{"formula": "C8H15N3S", "sg": "P-1, No. 2", "xc": "r²SCAN+rVV10", "formation energy [eV/atom]": -0.1}